Formula  Symmetry  Functional  Formation enthalpy [eV atom⁻¹]
ZnIn₂SiAs₄  #82  r2SCAN  -0.32